{"formula": "HfCoAl", "sg": "Amm2", "xc": "DFT (PBE)", "cell parameter a [Å]": 8.071, "cell parameter along the b axis [Å]": 5.151, "length of lattice vector c [Å]": 8.772}
{"formula": "SnSSe", "sg": "No. 156", "case": "P3m1 chemical order, 20% hetero-pairs", "xc": "PBE+D3(BJ)", "cell parameter a [Å]": 3.749, "length of lattice vector c [Å]": 29.47, "theoretical density [g/cm^3]": 5.316, "mean nearest-neighbour distance [Å]": 2.650}